Computed values

We ran MACE-MPA-0 (machine-learned potential) on the neutral point defect Al_{Ga} (site 1 of 3) in Al3Ga4ZnSr2 [P-4m2] (30-atom supercell, referenced to the pure elements) and found that its ΔEf is 0.24 eV. We ran RS-DDH on the neutral point defect V_{Al} in aluminum sulfide [I41md] (simulation box of 40 atoms) and found that its calculated max. energy gap near EF is 2.648 eV, its calculated energy gap between occupied and unoccupied states is 2.648 eV, its net spin magnetisation per cell is 1 Bohr magnetons and its largest atomic spin magnetic moment is 0.310 Bohr magnetons. In the lab, undoped Al2S3 (α, P61) shows a band gap of 4.1 eV (300 K). When the (010) surface of In4AsSb3 [C2/m] (8.3 Å film) is calculated with r2SCAN+D3(BJ)-ATM, the average DOS within approximately ±0.2 eV of the Fermi level is 0.500 states/eV per atom. When the point defect Ti_{V} (site 3 of 3) in RhV3Ta4 [P4/mmm] (1/12 substitution) is calculated with DFT (r2SCAN), the average DOS within approximately ±0.4 eV of the Fermi level is 1.098 states/eV per atom. When the (11-20) surface of ScCuSe2 [P3m1] (3.9 Å film) is calculated with HISS, the calculated Eg is 2.79 eV. We ran DFT (PBEsol) on RuCrMo2N4(10-10) [P-3m1] (4.9 Å thick layer) and found that its electron work function is 4.88 eV. We ran optPBE-vdW on In substituting for Mo in Cs2MoBr6 [Fm-3m] (1 in 4) and found that its average DOS within approximately ±0.4 eV of the Fermi level is 0.349 states/eV per atom, its spin polarization near EF is 95.02 %, its net spin magnetisation per cell is 5.001 Bohr magnetons and its largest atomic spin magnetic moment is 1.419 Bohr magnetons. We ran hybrid DFT (HSE06) on fluorite-type radium fluoride(1 1 0) (4.5 Å thick layer) and found that its γ_surf is 0.35 J/m^2. When ZnCoMn2(1 1 0) [F-43m] (8.0 Å thick layer) is calculated with DFT (r2SCAN), the net magnetic moment μ is 2.13 μB/atom. We ran DFT (PBEsol) on the point defect Cu_{Cr} in Pd6CrMg [Pmmm] (1/4 substitution) and found that its substitution energy is 0.17 eV. When the point defect Ge_{Se} in 2H-niobium diselenide (1/16 substitution) is calculated with r2SCAN+D3(BJ), the unit cell dimension a is 3.432 Å, the unit-cell parameter c is 12.80 Å, the mean distance between the dopant and its 3 nearest neighbours is 2.550 Å and the relative change in volume per atom is -2.210 %. We ran DFT (r2SCAN) on a neutral Sn interstitial in ScCuSnS3 [P21/m] (36-atom cell) (remark: doubtful: the cell, or its vacuum, may be too small for this result) and found that its calculated max. energy gap near EF is 0.411 eV and its calculated energy gap between occupied and unoccupied states is 0.411 eV. When the (010) surface of La6NO5 [C2/m] (10.9 Å film) is calculated with HSEsol, the electron work function is 2.77 eV. We ran DFT (r2SCAN) on NbHf4N5(0 0 1) [I4/m] (6.7 Å thick layer) and found that its calculated Eg is 0.00 eV. When a neutral Cd vacancy (site 2 of 2) in Cd2Zn4S3Se3 [Pm] (24-atom cell, from the pure elements) is calculated with DFT (r2SCAN), the ΔEf is 3.70 eV. We ran optB88-vdW on the neutral point defect V_{Ni} (4-fold site) in Ni3IrGe2 [Pmc21] (24-atom supercell, referenced to the pure elements) (remark: doubtful: it includes the strain energy of another functional's geometry) and found that its ΔEf is 0.15 eV. When the point defect Te_{Cu} in Cu3AsS4 [P-43m] (1/12 substitution) is calculated with OFR2, the average DOS within approximately ±0.4 eV of the Fermi level is 0.434 states/eV per atom. When HfP2O6Cl2 [P-3m1] is calculated with rev-vdW-DF2, the average volume per atom is 15.9 Å^3/atom. We ran DFT (PBEsol) on the point defect Li_{Bi} in rhombohedral bismuth ferrite (1/8 substitution) and found that its substitution energy is -0.68 eV. When Pt6Ge3Si [C2/m] is calculated with r2SCAN+SOC, the average DOS within approximately ±0.4 eV of the Fermi level is 0.347 states/eV per atom. When a 2D form of Hf3S2Se3Te [Cm] (1L) is calculated with optB86b-vdW, the E_vac − E_CBM is 4.99 eV. We ran hybrid DFT (HSE06) on Ga substituting for In in Ca2OsInO6 [P21/c] (1 in 4) (remark: not the ground state) and found that its calculated max. energy gap near EF is 2.035 eV, its calculated energy gap between occupied and unoccupied states is 2.035 eV, its net spin magnetisation per cell is 12 Bohr magnetons and its largest atomic spin magnetic moment is 1.674 Bohr magnetons. We ran DFT (r2SCAN) on a neutral Ta vacancy (next to 4 Mo and 4 Ta) in Ta2WMo2 [Fmm2] (35-atom cell) and found that its average DOS within approximately ±0.4 eV of the Fermi level is 0.647 states/eV per atom. When the point defect Ni_{Cu} (site 2 of 2) in AlCu3 [Pmmn] (1/24 substitution) is calculated with MACE-MPA-0 (machine-learned potential), the substitution energy is -0.34 eV. We ran DFT (PBEsol) on a neutral Ir-on-Sn antisite in BaIr2GaSn [P4/nmm] (30-atom cell, from the pure elements) and found that its ΔEf is 1.60 eV. When CuY2O4 [Cmce] is calculated with DFT (r2SCAN), the ΔEf is -2.96 eV/atom. When Ag2SrTe2(10-11) [P-3m1] (14.2 Å thick layer) is calculated with DFT (LDA) (remark: doubtful: it includes the strain energy of another functional's geometry), the γ_surf is 0.32 J/m^2. When AuScCaTe3(1 1 0) [P21/m] (10.9 Å thick layer) is calculated with DFT (r2SCAN), the calculated minimum vertical band gap is 1.071 eV. When the (110) surface of ZnMoO4 [P2/c] (7.2 Å film) is calculated with hybrid DFT (HSE06), the E_vac − E_CBM is 4.95 eV. We ran DFT (PBEsol) on GaScSi2O7 [C2] and found that its electron effective mass m* is 0.63 m_e. When Ti5Si4 [P41212] is calculated with HSE12s, the average DOS within approximately ±0.4 eV of the Fermi level is 0.461 states/eV per atom. We ran DFT (r2SCAN) on AlSr2O4(0 0 1) [I4/mmm] (18.7 Å thick layer) and found that its average DOS within approximately ±0.2 eV of the Fermi level is 1.053 states/eV per atom.